Computed values

RbCd(CO3)F in P-6c2, holes by r2SCAN + SOC (remark: The holes are so heavy that they may hop rather than move in bands, which the calculation assumes) => thermoelectric power (TEP) at 300 K with doping of 1e+18 per cubic centimetre 859 μV/K, thermoelectric power (TEP) at 300 K with doping of 1e+19 per cubic centimetre 661 μV/K, thermoelectric power (TEP) at 300 K with doping of 1e+20 per cubic centimetre 462 μV/K, thermoelectric power (TEP) at 300 K with doping of 1e+21 per cubic centimetre 262 μV/K